DFT results

solid Co(hfac)2(H2O)2, molecular crystal in the C2/c structure, primitive cell of 2 formula units
functional: r2SCAN+rVV10//rev-vdW-DF2
remark: the same calculation in rev-vdW-DF2 missed its lab check on differences between like compounds; melting and decomposition are ignored; the crystal has an imaginary mode; a very soft mode may overstate the entropy and pressure
log10(p<sub>vap</sub>/Pa) at 25 °C: -13.5
log10(p<sub>vap</sub>/Pa) at 125 °C: -4.9
log10(p<sub>vap</sub>/Pa) at 175 °C: -2.0
log10(p<sub>vap</sub>/Pa) at 225 °C: 0.3
sublimation temperature at 1 Torr vapor pressure: 549 K

solid Os(C14H15)(C5Me5) (C14H15 has SMILES Cc1c2c(c(C)[c-]3cccc13)CCC2), molecular crystal, space group P-1, 2 formula units per primitive cell, hypothetical packing copied from the Ru analogue
functional: rev-vdW-DF2
remark: this method missed its lab check on differences between like compounds; melting and decomposition are ignored; this method overstates metal-organics' vapor pressures, on average over tenfold; this functional's sublimation energies depend on the pseudopotentials
log10(p<sub>vap</sub>/Pa) at 25 °C: -5.8
log10(p<sub>vap</sub>/Pa) at 125 °C: 0.0
log10(p<sub>vap</sub>/Pa) at 175 °C: 2.0
log10(p<sub>vap</sub>/Pa) at 225 °C: 3.5
sublimation temperature at 1 Torr vapor pressure: 452 K

solid Mn2(C4H14NSi2)4 (C4H14NSi2 has SMILES C[SiH](C)[N-][SiH](C)C), molecular crystal, SG P-1, 1 f.u./primitive cell
functional: r2SCAN-D4//rev-vdW-DF2
remark: the same calculation in rev-vdW-DF2 missed its lab check on differences between like compounds; melting and decomposition are ignored; this method overstates metal-organics' vapor pressures, on average over tenfold; the crystal's bond lengths may be wrong, to judge by measurements; a very soft mode may overstate the entropy and pressure
log10(p<sub>vap</sub>/Pa) at 25 °C: -5.5
log10(p<sub>vap</sub>/Pa) at 150 °C: 2.1
log10(p<sub>vap</sub>/Pa) at 200 °C: 4.0
log10(p<sub>vap</sub>/Pa) at 250 °C: 5.6
sublimation temperature at 1 Torr vapor pressure: 423 K

solid Pb(C6H12NS2)2 (C6H12NS2 has SMILES CCN(C(=S)[S-])C(C)C), molecular crystal in the C2/c structure, primitive cell of 2 formula units
functional: r2SCAN-D4//rev-vdW-DF2
remark: the same calculation in rev-vdW-DF2 missed its lab check on differences between like compounds; melting and decomposition are ignored; this method overstates metal-organics' vapor pressures, on average over tenfold; a very soft mode may overstate the entropy and pressure
log10(p<sub>vap</sub>/Pa) at 25 °C: -8.1
log10(p<sub>vap</sub>/Pa) at 225 °C: 2.5
log10(p<sub>vap</sub>/Pa) at 275 °C: 3.9
log10(p<sub>vap</sub>/Pa) at 325 °C: 5.1
sublimation temperature at 1 Torr vapor pressure: 486 K

solid Fe(C8H13SeSi)(C5H5) (C8H13SeSi has SMILES C[Si](C)(C)[Se]c1ccc[cH-]1), molecular crystal, space group Pnma, 4 formula units per primitive cell
functional: rev-vdW-DF2
remark: this method missed its lab check on differences between like compounds; melting and decomposition are ignored; this method overstates metal-organics' vapor pressures, on average over tenfold; this functional's sublimation energies depend on the pseudopotentials
log10(p<sub>vap</sub>/Pa) at 25 °C: -1.7
log10(p<sub>vap</sub>/Pa) at 50 °C: -0.2
log10(p<sub>vap</sub>/Pa) at 100 °C: 2.1
log10(p<sub>vap</sub>/Pa) at 150 °C: 3.9
sublimation temperature at 1 Torr vapor pressure: 373 K

solid C9H20BN (SMILES [BH3-][N+]12CCCCC1CCCC2), molecular solid, orthorhombic Pnma, 4 formula units per unit cell
functional: rev-vdW-DF2
remark: this method missed its lab check on differences between like compounds; melting and decomposition are ignored; this functional's sublimation energies depend on the pseudopotentials
log10(p<sub>vap</sub>/Pa) at 25 °C: -1.3
log10(p<sub>vap</sub>/Pa) at 50 °C: 0.0
log10(p<sub>vap</sub>/Pa) at 100 °C: 2.0
log10(p<sub>vap</sub>/Pa) at 150 °C: 3.5
sublimation temperature at 1 Torr vapor pressure: 377 K

solid Mn(C5H4I)(CO)3 (C5H4I has SMILES Ic1cc[cH-]c1), crystal of discrete molecules, P212121, 4 f.u. per primitive cell
functional: r2SCAN-D4//rev-vdW-DF2
remark: the same calculation in rev-vdW-DF2 missed its lab check on differences between like compounds; melting and decomposition are ignored; this method overstates metal-organics' vapor pressures, on average over tenfold; a very soft mode may overstate the entropy and pressure
log10(p<sub>vap</sub>/Pa) at 0 °C: 0.5
log10(p<sub>vap</sub>/Pa) at 25 °C: 1.8
log10(p<sub>vap</sub>/Pa) at 50 °C: 2.9
log10(p<sub>vap</sub>/Pa) at 100 °C: 4.6
sublimation temperature at 1 Torr vapor pressure: 306 K

solid-state BNH<sub>3</sub>F<sub>3</sub>, orthorhombic molecular crystal in Pbca with 8 formula units in the unit cell
functional: rev-vdW-DF2
remark: this method missed its lab check on differences between like compounds; melting and decomposition are ignored; the molecule's bonding changes as it leaves the crystal; this functional's sublimation energies depend on the pseudopotentials
log10(p<sub>vap</sub>/Pa) at 25 °C: -5.8
log10(p<sub>vap</sub>/Pa) at 175 °C: 0.9
log10(p<sub>vap</sub>/Pa) at 225 °C: 2.3
log10(p<sub>vap</sub>/Pa) at 275 °C: 3.3
sublimation temperature at 1 Torr vapor pressure: 493 K